DFT results

When wurtzite Al0.67Sc0.33N with B on 8.33% of the cation sites ((0001) film at 0% biaxial strain, one quasi-random Al28Sc16B4N48 cell, single domain) is calculated with GGA-PBEsol (remark: not checked against measurements), the piezoelectric coefficient e$_{33}$ is 2.34 C/m2, the piezoelectric coefficient e$_{31}$ is -0.85 C/m2, the piezoelectric coefficient e$_{15}$ is -0.25 C/m2 and the piezoelectric stress constant e$_{31}$,f of a clamped thin film is -2.53 C/m2.

We ran r²SCAN on wurtzite Al$_{0.67}$Sc$_{0.33}$N with 4.17% Hf on the cation sublattice and 4.17% C on the anion sublattice (no applied stress, one SQS realization with cell contents Al$_{30}$Sc$_{16}$Hf$_{2}$C$_{2}$N$_{46}$, uniformly poled (one domain)) (remark: not checked against measurements) and found that its piezoelectric coefficient e$_{33}$ is 2.74 C/m2, its piezoelectric coefficient e$_{31}$ is -0.72 C/m2, its piezoelectric coefficient e$_{15}$ is -0.19 C/m2 and its piezoelectric stress constant e$_{31}$,f of a clamped thin film is -2.54 C/m2.

When wurtzite GaN with B on 8.33% of the cation sites (stress-free, one quasi-random Ga44B4N48 cell, single domain) is calculated with HSE (remark: not checked against measurements), the piezoelectric coefficient e$_{33}$ is 0.61 C/m2, the piezoelectric coefficient e$_{31}$ is -0.37 C/m2, the piezoelectric coefficient e$_{15}$ is -0.25 C/m2 and the piezoelectric stress constant e$_{31}$,f of a clamped thin film is -0.52 C/m2.

We ran HSE on Li-Zr co-doped wurtzite GaN with 12.5% Li and 25% Zr on the cation sites (no applied stress, one SQS realization with cell contents Ga$_{30}$Zr$_{12}$Li$_{6}$N$_{48}$, uniformly poled (one domain)) (remark: not checked against measurements) and found that its piezoelectric coefficient e$_{33}$ is 2.82 C/m2, its piezoelectric coefficient e$_{31}$ is -0.48 C/m2, its piezoelectric coefficient e$_{15}$ is -0.18 C/m2 and its piezoelectric stress constant e$_{31}$,f of a clamped thin film is -2.29 C/m2.

When polar orthorhombic ZrO$_{2}$ (space group Pca2_1) with 12.5% of the cations replaced by Y and 6.25% by W (no applied stress, random alloy modelled by one Zr$_{26}$Y$_{4}$W$_{2}$O$_{64}$ SQS, single-domain, axis convention: 1 the longest axis, 3 parallel to P on the fluorite-referenced branch) is calculated with r2SCAN+rVV10 (remark: not checked against measurements), the piezoelectric coefficient e$_{33}$ is -1.88 C/m2, the piezoelectric coefficient e$_{31}$ is -2.06 C/m2, the piezoelectric coefficient e$_{32}$ is -1.96 C/m2, the piezoelectric coefficient e$_{15}$ is -0.31 C/m2 and the piezoelectric coefficient e$_{24}$ is 0.67 C/m2.

When polar orthorhombic (Pca21) ZrO$_{2}$ with Fe on 6.25% of the cation sites and compensating vacancies on 1.56% of the O sites (no applied stress, random alloy modelled by one Zr$_{30}$Fe$_{2}$O$_{63}$ SQS, single-domain, axis convention: 1 the longest axis, 3 parallel to P on the fluorite-referenced branch) is calculated with r2SCAN+rVV10 (remark: not checked against measurements), the piezoelectric coefficient e$_{33}$ is -1.31 C/m2, the piezoelectric coefficient e$_{31}$ is -1.40 C/m2, the piezoelectric coefficient e$_{32}$ is -1.84 C/m2, the piezoelectric coefficient e$_{15}$ is -0.18 C/m2 and the piezoelectric coefficient e$_{24}$ is 0.83 C/m2.

When La-substituted wurtzite Ga$_{0.75}$Sc$_{0.25}$N (2.08% cation-site substitution) (no applied stress, one SQS realization with cell contents Ga$_{35}$Sc$_{12}$LaN$_{48}$, uniformly poled (one domain)) is calculated with r2SCAN+rVV10 (remark: not checked against measurements), the piezoelectric coefficient e$_{33}$ is 1.57 C/m2, the piezoelectric coefficient e$_{31}$ is -0.52 C/m2, the piezoelectric coefficient e$_{15}$ is -0.32 C/m2 and the piezoelectric stress constant e$_{31}$,f of a clamped thin film is -1.24 C/m2.

We ran r²SCAN on polar orthorhombic (Pca21) ZrO$_{2}$ with Ca on 3.12% of the cation sites and compensating vacancies on 1.56% of the O sites (ε$_{biax}$ = +2%, (001) film, one Zr$_{31}$CaO$_{63}$ SQS, monodomain, axes: 1 long, 3 along P (P = 0 in fluorite)) (remark: not checked against measurements) and found that its piezoelectric coefficient e$_{33}$ is -1.97 C/m2, its piezoelectric coefficient e$_{31}$ is -3.17 C/m2, its piezoelectric coefficient e$_{32}$ is -2.23 C/m2, its piezoelectric coefficient e$_{15}$ is -0.59 C/m2 and its piezoelectric coefficient e$_{24}$ is 0.49 C/m2.